Simulation summary

tetragonal Mn5Co8Ir2Si5 [I4/m, No. 87], pair: Co Ir | PET-OMATPES scaled to r²SCAN, in a cluster expansion on structures that the potential relaxed and DFT didn't | disordering temperature T_dis (DFT-scaled MLIP-CE): 170 K | complete disordering temperature (MLIP-based cluster expansion, scaled to DFT): 180 K | antisite concentration at 1000 K from a DFT-scaled cluster expansion of a machine-learned potential: 80 % | E_ord (MLIP-CE, scaled to DFT): 7 meV/atom
tetragonal Co2Ni2Zn [I4/mmm, No. 139], pair: Co Ni | PET-OMATPES scaled to r²SCAN, in a cluster expansion on structures that the potential relaxed and DFT didn't | disordering temperature T_dis (DFT-scaled MLIP-CE): 1180 K | antisite concentration at 1000 K from a DFT-scaled cluster expansion of a machine-learned potential: 16.2 % | E_ord (MLIP-CE, scaled to DFT): 54 meV/atom
half-Heusler zirconium nickel tin, pair: Sn Zr | PET-OMATPES scaled to r²SCAN, in a cluster expansion on structures that the potential relaxed and DFT didn't (remark: or higher) | disordering temperature T_dis (DFT-scaled MLIP-CE): 4000 K | complete disordering temperature (MLIP-based cluster expansion, scaled to DFT): 4000 K